Simulation summary

With LAK on r2SCAN geometries, we obtain for an O atom (neighbours Ga at 1.90 Å (which has 3 O), In at 2.12 Å (5 O), In at 2.12 Å (5 O); 3.16 Å from the defect) at an O vacancy holding one H (charge -1; as H on metal; the missing O was bonded to 2 In and 1 Ga; nearest metals In at 1.9 Å, In at 2.5 Å, Ga at 3.1 Å, Ga at 3.7 Å and Ga at 3.8 Å) in amorphous-phase InGaZnO4 (remark: such values missed their lab check; a learned potential made the glass; it may ionize in a larger cell; metals trap two of the electrons, and in HSE06 such forms are almost never as stable as charge +1) a C_Q(¹⁷O) of 4.31 MHz and a quadrupole asymmetry parameter η of 0.65.